- (111) surface of iridium with 25% of its fcc hollows occupied by oxygen in a 2×2 superstructure, surface Ir atom (bonded to 9 Ir, and to O of the adsorbate; 1.2 Å below the adsorbate-free surface's top heavy atom) beside reacted MoOCl4 (split into Cl3MoO (on Ir and O) and Cl (on Ir)), θ = 0.98 nm⁻²: r2SCAN ΔSCF on r2SCAN+rVV10 geometries (remark: its lab check passed, but had no case like this; other products may be lower) core-level Ir 4f7/2 binding energy (from the Fermi level, calibrated to one measured line) 60.59 eV, core-level Ir 4f7/2 binding-energy shift (relative to the substrate's own line) -0.21 eV, initial-state part of the Ir 4f7/2 shift (relative to the substrate's own line) -0.25 eV, final-state (screening) part of the Ir 4f7/2 shift (relative to the substrate's own line) 0.04 eV